[PBEsol] isolated W adatom on Ru(0001) with 25% Ge in the top layer (remark: the same calculation in r2SCAN+rVV10 missed its lab check on metal adatoms; the added element's arrangement is assumed): adsorption energy from the free atom (negative if bound) = -7.084 eV
[HSE06 on r2SCAN+rVV10 geometries] a free-standing (010) film of 6 cation layers cut from non-polar orthorhombic (Pbcn) ZrO2, indexed on a 5.0 × 5.6 × 5.2 Å cell, with 1 H2O taken up on each face per 26 Å² cell (remark: not checked against measurements): energy of the crystal that it was cut from relative to the bulk monoclinic (P21/c) phase = 112.1 meV per cation
[HSE06-D3(BJ)//r2SCAN+rVV10] Si0.5Ge0.5(100)(2×1) with two Cl per dimer (one on each atom), etch step H(g) → H (on the site's neighbour Si), with none of the surface's bonds parted (the first reaction of H• near the Si-Si back bond of (*Si)2SiCl2; once the site has reacted with 1 Cl2), near the site: one Si that starts bonded to Si at 2.33, Si at 2.35, Si at 2.35 and Ge at 2.41 Å, 1.22 nm² cell (remark: includes the strain of a crowded layer; its k-points omit Γ, so the gap may be too wide; one random arrangement of the alloy): calculated gap of the thin slab with its surface states (before the step) = 1.84 eV, highest occupied level of the slab (before the step, relative to vacuum) = -6.56 eV, lowest unoccupied level of the slab (before the step, relative to vacuum) = -4.72 eV, calculated gap of the thin slab with its surface states (with the products adsorbed) = 0.83 eV
[PBEsol on rescaled r2SCAN geometries] Al3Ir [P63/mmc], free-standing 1.93 nm thick (0001) film, 15 atomic layers, both faces Al-terminated and cut 1.32 Å above the next Al/Ir layer: largest atomic magnetic moment = 0.11 μB, lowest atomic magnetic moment (negative if opposed to the largest) = 0.00 μB, net sum of the atomic magnetic moments (per 20-atom cell) = 0.44 μB
[PBEsol] single aluminum adatom supported on monolayer PtSe2 in the 1T phase (remark: the same calculation in r2SCAN+rVV10 missed its lab check on barriers): hopping diffusion barrier in the easiest direction = 0.363 eV
[r2SCAN-D4/SMD//B3LYP-D4] oxidation of the In–Sb bond in the InSb cluster model InCl2(H2O)-SbH2 by Br2 in aqueous solution, stepwise oxidation mechanism, 3 additional explicit waters, etchant concentration 1 mol/L (remark: this method missed its lab check; the change with temperature is unreliable; rough, as its top isn't a saddle; the metal has fewer neighbors than in many solids, so may react far more easily than its film; the metal may hold too few waters; ωB97M-V's barriers on metals are below measured ones): log10 of the Eyring rate per bond in s⁻¹ (80 °C, 1 mol/L of etchant) = 8.0
[LDA] Hf0.5Zr0.5O2:(Ba,W) in the polar Pca2₁ phase, on 6.25% and 6.25% of cation sites respectively, zero external stress, random alloy modelled by one Hf14Zr14Ba2W2O64 SQS (remark: not checked against measurements; uncertain, as one strain is very soft): Hill bulk modulus = 205 GPa, Hill shear modulus = 94 GPa
[PBEsol on rescaled r2SCAN geometries] osmium monosilicide [Pm-3m], unsupported (110) film with a thickness of 0.83 nm, made, number of atomic layers N = 4: density of states at the Fermi level = 0.408 states/(eV atom)
[rev-vdW-DF2] hydroxylated α-Al2O3(0001) surface with 15.3 bridging OH groups per nm², band of the O-H stretch of OH bonded to two Al (the lower in wavenumber of 2 such; one mode per cell) at the reacting site before the step O-H* + RuCp2 → O-Ru(C5H5)* + CpH, 1.4 nm² surface cell (remark: not checked against measurements): infrared intensity (per cell, field normal to the surface) = 6.3 km/mol
[PBEsol on HSE06 geometries] 4H-carborundum [P6_3mc], Hg-for-Si substitution (HgSi), 4H polytype, charge 0, spin 1, on the hexagonal site of Si, about Cs symmetry, nucleus: Si with 4 C at 1.84 to 1.88 Å, 1.84 Å from the atom with the most spin (remark: the isotropic part lacks core polarization): isotropic ²⁹Si hyperfine coupling a = 7.53 MHz, axial ²⁹Si hyperfine coupling b (A∥ = a + 2b) = 0.15 MHz
[r2SCAN on HSE06 geometries] cubic Y2O3 [Ia-3], Ca on Y's site next to Zr on Y's site, charge -1, spin 1/2, on the Y site with 6 O at a mean 2.28 Å and the Y site with 6 O at a mean 2.28 Å, about C1 symmetry, nucleus: Zr with 6 O at 2.14 to 2.29 Å, part of the defect and with the most spin (remark: not checked against measurements): quadrupole coupling eQVzz/h of ⁹¹Zr = -24.7 MHz
[r2SCAN] substitutionally O-doped InAlP2 (P-4m2, 6.25% of P sites, 1.4×10²¹ cm⁻³), non-SOC calculation, ordered alloy host at its undoped r2SCAN lattice constants, periodic neutral impurity array (remark: not checked against measurements): calculated mean energy of the minority-spin impurity band in the gap (above the valence band edge) = 1.16 eV, calculated bottom of the minority-spin impurity band in the gap (above the valence band edge) = 0.75 eV, calculated top of the minority-spin impurity band in the gap (above the valence band edge) = 1.26 eV, filling of the minority-spin impurity band in the gap = 0.0 %, share on O of the minority-spin impurity band in the gap = 10 %, share on O's neighbors of the minority-spin impurity band in the gap = 45 %